{"formula": "Mo₄RhCr₃Cu₆O₂₄", "sg": "C2/c", "xc": "derived from Berry phases for the Born charges (r²SCAN)", "largest principal component of the Born dynamical charge on molybdenum [e]": 10.91}
{"formula": "MoRhSr₂O₆", "sg": "I4/m", "xc": "derived from Berry phases for the Born charges (r²SCAN+U)", "largest principal component of the Born dynamical charge on molybdenum [e]": 9.90}